{"compound": "In2GaP2As", "space_group": "P-3m1", "system": "(10-10)-oriented surface, d_slab = 9.9 Å", "method": "AM05", "remark": "doubtful: it includes the strain energy of another functional's geometry", "surface energy per unit area [J/m²]": 0.29}
{"compound": "rhombohedral Ni3S2", "system": "(0001)-oriented surface, d_slab = 7.0 Å", "method": "r²SCAN", "surface energy per unit area [J/m²]": 1.44}